LDA run on Cd2SSe in Pmmn finished: calculated band gap = 0.00 eV